First-principles data

1. WMoSe4 (space group P-3m1): r2SCAN+rVV10 electron mass (in the ab plane) 0.64 m_e, electron mass (along c) 1.4 m_e
2. NaLi₂Cu₂O₄ (space group C2/m): r²SCAN elastic constant (C44) 32.9 GPa, elastic constant (C55) 34.0 GPa, elastic constant (C66) 61.9 GPa, elastic constant (C15) -34.2 GPa, elastic constant (C25) -15.4 GPa, elastic constant (C35) -13.3 GPa
3. LiBiF₆ (space group R3̄): r²SCAN elastic constant (C11) 37.7 GPa, elastic constant (C12) -1.3 GPa, elastic constant (C13) 16.3 GPa, elastic constant (C33) 58.2 GPa, elastic constant (C44) 24.6 GPa, elastic constant (C14) -7.5 GPa
4. ScZrCoCu (space group F4̄3m): r²SCAN magnetic moment 0.11 μB per atom
5. Li₃LaU₂Se₆ (space group C2/m): r²SCAN magnetic moment 0.50 μB per atom
6. Ni₃PtO (space group Pm3̄m): r²SCAN permittivity at 633 nm (ε1) -6.1, permittivity at 633 nm (ε2) 20
7. Zr₃Ti₂Au₃ (space group P6₃/mcm): r²SCAN mean Bader charge (Zr) 1.34 e, mean Bader charge (Ti) 1.16 e, mean Bader charge (Au) -2.12 e
8. Sc6Zn5Ge (space group Cmmm): r²SCAN absorption of a small sphere in water (400 to 700 nm) 16 μm²/μm³, absorption of a small sphere in water (700 to 1350 nm) 4.2 μm²/μm³